* gaseous ScH(NEtMe)2, name: bis(ethylmethylamido)hydridoscandium: G0W0@ωB97X-D3(BJ)//ωB97X-D3(BJ) (remark: not checked against measurements) binding energy of occupied level 1 (counted from the highest, with levels of like energy grouped) 8.1 eV, binding energy of occupied level 2 (counted from the highest, with levels of like energy grouped) 8.3 eV, binding energy of occupied level 3 (counted from the highest, with levels of like energy grouped) 9.2 eV, binding energy of occupied level 4 (counted from the highest, with levels of like energy grouped) 10.7 eV, binding energy of occupied level 5 (counted from the highest, with levels of like energy grouped) 12.3 eV, binding energy of occupied level 6 (counted from the highest, with levels of like energy grouped) 12.5 eV
* C2H4 adsorbed on bare GaN(10-10), coverage 1.01 per nm², intact: r²SCAN+rVV10 shortest bond from adsorbate C to surface Ga 1.98 Å, shortest bond from adsorbate C to surface N 1.52 Å, largest change in C-C bond length on adsorption 0.218 Å, largest change in C-H bond length on adsorption 0.013 Å